Computed values

low-cristobalite SiO2(101) carrying 4.9 single (Q³) SiOH groups per 100 Å², reaction O-H* + TiI4 → O-TiI3* + HI (first ligand exchange), slab area 1.63 nm² per cell
functional: RPBE//r2SCAN+rVV10
remark: r2SCAN+rVV10 missed its lab check on barriers
E_a (from the adsorbed state): 0.84 eV
TS energy relative to isolated reactants: 1.29 eV
transition-state energy relative to the adsorbed products: 0.98 eV
overall barrier for reaction and desorption, taken as the largest uphill energy difference from any earlier to any later state: 1.29 eV

Si(100)-(2×1) slab fully H-capped at the dimers, one H per dimer atom, etch step (*Si)SiF3 + HF(g) → *SiH + SiF4(g) (HF breaking the last Si-Si back bond; once the site has reacted with 2 HF), 1.18 nm^2 surface supercell
functional: ωB97M-V//r2SCAN+rVV10
remark: r2SCAN+rVV10 missed its lab check on barriers
intrinsic activation energy (relative to the adsorbed reactant): 1.70 eV
transition state energy with respect to the separated reactants: 1.43 eV
E_TS − E_products(ads): 3.19 eV
effective barrier including desorption, defined as the largest rise from any state to a later state: 1.70 eV